Calculated properties

HfSnS4 [P-3m1] (+1.6% uniaxial strain along [11-20]) was studied in HSE06@PBE, where its computed VBM–CBM gap equals 1.88 eV.

ZrHf2TiS8 [C222] (+3% uniaxial strain along [001]) was studied in HSE, where its computed VBM–CBM gap equals 0.90 eV.

InGa3B4O12 [R32] (-2.4% biaxial strain in the (0001) plane) was studied in HSE06@PBE, where its computed VBM–CBM gap equals 4.31 eV.

Within HSE06@PBE, Ga3PAs2 [P3m1] (P3m1 order with 17% unlike pairs) is found to have a computed VBM–CBM gap of 1.24 eV.